RbMg₄PAs₂ (space group P4/mmm) by PET-MAD-S 1.6+D3(BJ) (machine-learned potential) -> incompressibility 32 GPa
CaLaAuIn (space group F4̄3m) by DFT (PBEsol) -> incompressibility 57 GPa
Li₂PbGeCl₆ (space group R3) by MACE-MPA-0 (machine-learned potential) -> incompressibility 14 GPa
Y₃Sc₂AlN₆ (space group P4/mmm) by HSE12 -> incompressibility 193 GPa
Rb₄Li₄TeSe₃ (space group I4mm) by DFT (PBEsol) -> incompressibility 22 GPa
KLi₂SbSe₃S (space group Cm) by DFT (PBEsol) -> incompressibility 24 GPa
RbK2TlBr4 (space group P2/m) by HSE06 hybrid DFT -> incompressibility 14 GPa
Be₂Ge₂PBi₂As (space group P1) by PET-OMat-S (machine-learned potential) -> incompressibility 56 GPa
Ag₄Pt₂InAl (space group P6̄m2) by HSE06 hybrid DFT -> incompressibility 110 GPa
Ca₃ZnO₄ (space group Cmmm) by MACE-MPA-0 (machine-learned potential) -> incompressibility 111 GPa
SrCaSn₂Te₃S (space group Pm) by PET-OMat-S (machine-learned potential) -> incompressibility 29 GPa
Cs₄BiSb₃N₄ (space group Cm) by DFT (PBEsol) -> incompressibility 11 GPa
HfZrMoTe₆ (space group P3m1) by rVV10 -> incompressibility 34 GPa
V2Ru3In (space group P4/mmm) by HSE06 hybrid DFT -> incompressibility 211 GPa
MgScNi (space group Cmcm) by DFT (PBEsol) -> incompressibility 84 GPa
Zn₂ZrO₄ (space group Pbam) by DFT (PBEsol) -> incompressibility 166 GPa
SrSnTeO₆ (space group P312) by vdW-DF2 -> incompressibility 84 GPa
Sc2Ni2Te (space group P-6m2) by PET-OMat-S (machine-learned potential) -> incompressibility 85 GPa
wurtzite gallium monophosphide by r2SCAN meta-GGA -> incompressibility 88 GPa [measured: GaP (zincblende, F-43m): bulk modulus 88.7 GPa]
Ir3Si2Al (space group P4/mmm) by PET-OMAD-S (machine-learned potential) -> incompressibility 242 GPa
Zn₆SnO₈ (space group Fm3̄m) by PET-OMAD-S (machine-learned potential) -> incompressibility 148 GPa
Ni6Ge2Si (space group P-6) by DFT (PBEsol) -> incompressibility 200 GPa
K₃Sc₃Te₅Se (space group Cm) by PET-OMat-S (machine-learned potential) -> incompressibility 31 GPa
MgCu₂GeTe₄ (space group I4̄2m) by vdW-DF-cx -> incompressibility 50 GPa